{"formula": "Ti substituting for Cu at the (101)[010] symmetric tilt grain boundary in θ-CuAl2", "case": "1.08 solute atoms per nm²", "xc": "r2SCAN", "remark": "a lower structure of the clean boundary exists", "min. Ti-Al interatomic distance, d_min [Å]": 2.56, "min. Ti-Cu interatomic distance, d_min [Å]": 3.00, "grain boundary expansion relative to the clean boundary, measured along the boundary normal [Å]": 0.15}